We ran r2SCAN meta-GGA on BaIn3Sn (space group Imm2) and found that its Ba 5d partial density of states at the Fermi level per eV per Ba atom is 0.20, its In 5s partial density of states at the Fermi level per eV per In atom is 0.072, its In 5p partial density of states at the Fermi level per eV per In atom is 0.19, its Sn 5s partial density of states at the Fermi level per eV per Sn atom is 0.031 and its Sn 5p partial density of states at the Fermi level per eV per Sn atom is 0.15.

When RuTe$_{2}$Th$_{6}$ (space group No. 189) is calculated with r2SCAN+rVV10, the Th 6d partial density of states at the Fermi level per eV per Th atom is 0.85, the Th 5f partial density of states at the Fermi level per eV per Th atom is 0.39, the Ru 4d partial density of states at the Fermi level per eV per Ru atom is 0.48, the Te 5s partial density of states at the Fermi level per eV per Te atom is 0.019 and the Te 5p partial density of states at the Fermi level per eV per Te atom is 0.12.

When B$_{3}$C$_{2}$La$_{2}$ (space group No. 10) is calculated with r2SCAN meta-GGA, the La 5d partial density of states at the Fermi level per eV per La atom is 0.63, the La 4f partial density of states at the Fermi level per eV per La atom is 0.085, the B 2p partial density of states at the Fermi level per eV per B atom is 0.22 and the C 2p partial density of states at the Fermi level per eV per C atom is 0.16.

We ran r2SCAN meta-GGA on Mn4GaSnC2 (space group P-6m2) and found that its Mn 3d partial density of states at the Fermi level per eV per Mn atom is 0.69, its Ga 4s partial density of states at the Fermi level per eV per Ga atom is 0.022, its Ga 4p partial density of states at the Fermi level per eV per Ga atom is 0.18, its Sn 5s partial density of states at the Fermi level per eV per Sn atom is 0.10, its Sn 5p partial density of states at the Fermi level per eV per Sn atom is 0.21 and its C 2p partial density of states at the Fermi level per eV per C atom is 0.072.

When Au$_{7}$PtZn$_{4}$ (space group No. 2) is calculated with r2SCAN meta-GGA, the Pt 5d partial density of states at the Fermi level per eV per Pt atom is 0.25, the Au 5d partial density of states at the Fermi level per eV per Au atom is 0.087 and the Zn 3d partial density of states at the Fermi level per eV per Zn atom is 0.005.

When Sc$_{3}$Te (space group No. 123) is calculated with r2SCAN meta-GGA, the Sc 3d partial density of states at the Fermi level per eV per Sc atom is 1.05, the Te 5s partial density of states at the Fermi level per eV per Te atom is 0.002 and the Te 5p partial density of states at the Fermi level per eV per Te atom is 0.049.

When CoMn$_{2}$ (space group No. 74) is calculated with r2SCAN meta-GGA, the Mn 3d partial density of states at the Fermi level per eV per Mn atom is 0.41 and the Co 3d partial density of states at the Fermi level per eV per Co atom is 0.34.

We ran r2SCAN meta-GGA on YFe4Si (space group Cmmm) and found that its Y 4d partial density of states at the Fermi level per eV per Y atom is 0.46, its Fe 3d partial density of states at the Fermi level per eV per Fe atom is 0.43 and its Si 3p partial density of states at the Fermi level per eV per Si atom is 0.19.